Calculated properties

crystal	symmetry	theory	result	experimental value
(110) HgTeO<sub>2</sub>F<sub>2</sub> surface	Cmcm	r²SCAN	specific surface energy 0.26 J/m2	-
calcite-type FeBO<sub>3</sub>	-	r2SCAN+U	maximum local moment m<sub>max</sub> 4.05 μ_B; magnetization 0.00 T; energy by which FM order is favored over the best competing order -111 meV per magnetic atom	ordered moment = 4.7 μB (for Fe, 77 K), saturation magnetisation = 0.0115 T (300 K)